Simulation summary

Si6C5Ge (Cm), neutral Si-on-C antisite (site 5 of 5), 24-atom cell, from the pure elements by PBEsol (remark: doubtful: it includes the strain energy of another functional's geometry) -> E_form 2.6 eV
Bi1 Sb1 Te3, V(Te)[0] (next to 2 Bi and 1 Sb) in a sheet, 20-atom cell, chemical potentials of the pure elements by PBEsol -> E_form 1.3 eV
Hf2 S1 Se1 Te2 (Cm, No. 8), Se(Te)[0] (site 2 of 2), 36-atom cell, chemical potentials of the pure elements by LDA (remark: doubtful: it includes the strain energy of another functional's geometry) -> E_form -0.8 eV
Co2CrSi (Fm-3m), neutral Cr-on-Co antisite, 32-atom cell, from the pure elements by rSCAN (remark: doubtful: it includes the strain energy of another functional's geometry) -> E_form 0.6 eV
Ba1 O9 Sr2 Ti3 (P4/mmm, No. 123), V(Ti)[0] (site 1 of 2), 30-atom cell, chemical potentials of the pure elements by SevenNet-l3i5 (machine-learned potential) (remark: doubtful: the cell's symmetry or starting geometry may have kept it from a lower structure) -> E_form 14.5 eV
ordered Sn1.5Ge1.5N4 (Pm, No. 6), V(N)[0] (site 2 of 8), 28-atom cell, chemical potentials of the pure elements by MACE-MPA-0+D3(BJ) (machine-learned potential) -> E_form 1.2 eV
cubic Laves phase SrPd2 (Fd-3m, No. 227), H(i)[0], 24-atom supercell, Pd-rich conditions by PBE (remark: doubtful: it includes the strain energy of another functional's geometry) -> E_form 0.2 eV
S1 Zn1 (I-4m2, No. 119), Li(i)[0], in-plane strain: -1.5% biaxial, plane: (001), cell size: 32 atoms, μ_Zn at the Zn-rich limit by PET-OMat-S+D3(BJ) (machine-learned potential) -> E_form -0.4 eV
Mo3 S4 Se4 W1 (Pm, No. 6), V(Se)[0] (site 4 of 4), 24-atom cell, chemical potentials of the pure elements by PBE (remark: doubtful: it includes the strain energy of another functional's geometry) -> E_form 2.4 eV
MoSTe (P3m1), neutral S vacancy (site 3 of 4), 36-atom cell, from the pure elements by r2SCAN+rVV10 (remark: doubtful: it includes the strain energy of another functional's geometry) -> E_form 3.1 eV
Hf1 O4 Si1 (I41/amd, No. 141), V(Si)[0], 36-atom cell, chemical potentials of the pure elements by r²SCAN -> E_form 16.0 eV
HfTiO4 (P21212), neutral Hf vacancy, 24-atom cell, from the pure elements by MACE-MPA-0 (machine-learned potential) -> E_form 16.1 eV